Computed values

Formula, Space group, Case, measured, Theory, Remark, Electron effective mass m* [m0]
BiSbSTe2, R3m, -, -, WC, -, 0.22
monoclinic ScYSi2O7, C2/m, "C2 site ordering, fraction of unlike pairs = 67%", -, DFT (r2SCAN), -, 2.04
thortveitite-type magnesium pyroarsenate, C2/m, -, -, DFT-PBE, -, 0.40
monoclinic MoWO4, Cm, at 1 gigapascals, -, PBE+D3(BJ), doubtful, 0.65
Sc2InGaO6, R3, -, -, DFT-PBEsol, -, 0.42
orthorhombic In2AlYN4, Pmm2, -, -, DFT (r2SCAN), -, 0.13
Hf3ZrO8, C2/m, -, -, DFT (LDA), -, 0.75
α-lithium aluminate, -, "+1.5% biaxial strain parallel to (0001), zero out-of-plane strain", -, r²SCAN+D3(BJ), -, 0.50
orthorhombic Ag5PS4Cl2, Amm2, +3% axial strain in the [001] direction, -, DFT-PBEsol, -, 0.23
rhombohedral Li4PCl, R-3m, +2% (0001) biaxial strain, -, DFT-PBEsol, -, 0.31
altaite (lead telluride), -, -, "electron mass = 0.21 m_e (halite, density-of-states)", DFT-PBE, -, 0.14
alpha-Si3N4, P31c, "+1% biaxial strain in the (0001) plane, other dimensions held", "Si3N4 (amorphous): electron mass = 0.5 m_e (film, approximate value)", GFN1-xTB (tight binding), -, 0.87
W2SSe3, -, "ultrathin sheet, uniaxial strain εyy = -0.8%, y in-plane and ⊥ shortest lattice vector", -, DFT-PBEsol, doubtful, 0.50
monoclinic Al3In2BN6, Cm, -, -, GLLB-SC, -, 0.27
Ge3Si7, Imm2, "+3% biaxial strain in the (001) plane, other dimensions held", -, DFT-PBE, -, 0.28
trigonal Ga3InSe3S, P3m1, "+2.4% biaxial strain parallel to (0001), zero out-of-plane strain", -, PBE+D3(BJ), -, 0.09